At the r²SCAN level, Pb3SiO8 (Immm) (remark: doubtful: the cell and its end members may not have kept one structure) shows a PbO2–SiO2 mixing energy (P42/mnm endmembers as reference) of 136.1 meV/atom.